Simulation summary

r²SCAN run on SrCr6Ge6 in Amm2 finished: mean Bader charge (Sr) = 1.27 e, mean Bader charge (Cr) = 0.54 e, mean Bader charge (Ge) = -0.75 e
r2SCAN+U+rVV10 run on Tl2InTiBr6 in P-1 finished: effective density of valence states at 300 K = 9.3e+19 per cm³, distance to the next valence band of its spin = 0.16 eV, distance to the valence top of the other spin = 0.17 eV
r²SCAN run on Sn₂Zn₂KRb₃ in Pm finished: nearest neighbours (Zn–Sn) = 2.58 Å, nearest neighbours (Rb–K) = 3.77 Å, nearest neighbours (Rb–Rb) = 3.78 Å
r²SCAN run on ZnCu₃Ge in R3̄m finished: absorption of a small sphere in water (400 to 700 nm) = 15 μm²/μm³, absorption of a small sphere in water (700 to 1350 nm) = 2.2 μm²/μm³
r2SCAN+rVV10 run on C18H12CuIN6S2 in P-1 finished: formation energy = 0.1 eV per atom
r2SCAN+rVV10 shifted to the HSE06 gap run on SnKBr₂F in P2₁/m finished: onset of direct absorption at 1 per μm = 3.87 eV, calculated onset above band gap = 0.19 eV, onset of direct absorption at 10 per μm = 4.24 eV, direct absorption at 589 nm = 0.00 per μm, efficiency of an ideal solar cell 0.5 μm thick by direct absorption = 0.1 %
r²SCAN run on MnGa2AlSe6 in C2/c finished: site moments (Mn) = 4.00 μB
r²SCAN run on SnCo₁₀B₃ in Fm3̄m finished: electrons per atom (filled shells, Co 3d) = 7.8, band centre from the Fermi level (filled shells, Co 3d) = -2.31 eV, electrons per atom (filled shells, Sn 5s) = 1.4, band centre from the Fermi level (filled shells, Sn 5s) = -8.83 eV, electrons per atom (filled shells, Sn 5p) = 3.0, band centre from the Fermi level (filled shells, Sn 5p) = -4.49 eV
r2SCAN+rVV10 run on ScK₃Cl₆ in P2₁/c finished: electron mass (normal to the ab plane) = 17 m_e, electron mass (along b) = 19 m_e, electron mass (along a) = 38 m_e
HSE06 run on C₁₈H₁₀BrFNNiS₁₀ in P1 finished: calculated least direct gap = 0.85 eV
r²SCAN run on Zn₄RuLa in Pmma finished: interband ε2 (3 eV) = 13, interband ε2 (5 eV) = 7.5
r²SCAN run on La3Pd4Sn4 in Immm finished: volume = 25 Å³ per atom
r2SCAN+rVV10 run on CsRbPo4 in P4/mmm finished: reflectance (450 nm) = 69 %, reflectance (550 nm) = 69 %, reflectance (633 nm) = 69 %, reflectance (650 nm) = 69 %
r2SCAN+U run on Ba2YCr3O8 in P4/mmm finished: states at the Fermi level per eV per atom of its element (Ba 5d) = 0.032, states at the Fermi level per eV per atom of its element (Y 4d) = 0.054, states at the Fermi level per eV per atom of its element (Cr 3d) = 0.29, states at the Fermi level per eV per atom of its element (O 2p) = 0.074
r²SCAN run on Sn₂NiZr₆ in P6̄2m finished: volume = 22 Å³ per atom
r²SCAN run on SnIn₂Pt₂IrY₃ in Amm2 finished: mean Bader basin volume (Y) = 15.2 Å³, mean Bader basin volume (Ir) = 25.2 Å³, mean Bader basin volume (Pt) = 29.1 Å³, mean Bader basin volume (In) = 21.2 Å³, mean Bader basin volume (Sn) = 22.3 Å³